First-principles data

PET-OMat-S (machine-learned potential) run on LiPF6 in R-3, As substituting for P, under +3% of biaxial strain in the (0001) plane (on the ordered crystal's own axes), 1 in 4 finished: substitution energy = 2.8 eV
DFT (PBEsol) run on Zn2MgO3 in Cm, #8, Li-on-Zn substitution (site 1 of 4), substitution level 1/12 finished: substitution energy = 0.8 eV
PET-OMAD-S (machine-learned potential) run on chalcopyrite copper gallium diselenide, Ge-on-Ga substitution, substitution level 1/8 finished: substitution energy = 1.3 eV
r2SCAN+D3(BJ)-ATM run on ThBaTe4 in C2/m, #12, I-on-Te substitution (next to 1 Te), substitution level 1/24 (remark: doubtful) finished: substitution energy = -0.3 eV
PET-OMat-S (machine-learned potential) run on Nb2TaN3 in P-6m2, #187, W-on-Ta substitution, substitution level 1/4 finished: substitution energy = 1.6 eV
DFT (PBE) run on WS2 (tungsten disulfide) in P63/mmc, #194, Te-on-S substitution, substitution level 1/16 (remark: doubtful: it includes the strain energy of another functional's geometry) finished: substitution energy = 1.3 eV
r2SCAN+SOC run on In3GaSbP3 in R3m, Sn substituting for Ga, 1 in 4 (remark: doubtful: it includes the strain energy of another functional's geometry) finished: substitution energy = 1.3 eV
PET-OMat-S (machine-learned potential) run on wurtzite silicon carbide, B-on-C substitution, substitution level 1/18 finished: substitution energy = 1.9 eV
DFT (r2SCAN) run on ZnCd2MgTe4 in Amm2, #38, Bi-on-Te substitution (next to 2 Cd, 1 Mg and 1 Zn), substitution level 1/16 finished: substitution energy = 2.3 eV
optB88-vdW run on AgMg in P4/mmm, #123, Cd-on-Ag substitution, 1-in-16 doping, with +1.5% equibiaxial strain parallel to (001) (remark: doubtful: it includes the strain energy of another functional's geometry) finished: substitution energy = 0.4 eV
MACE-MPA-0+D3(BJ) (machine-learned potential) run on SrTiO3 (strontium titanate) in P4/mmm, #123, Bi-on-Ti substitution, 1-in-8 doping, with -0.75% equibiaxial strain parallel to (001) finished: substitution energy = 8.7 eV
revPBE run on chalcopyrite silver indium selenide, Pb-on-In substitution, substitution level 1/8 (remark: doubtful: it includes the strain energy of another functional's geometry) finished: substitution energy = 0.8 eV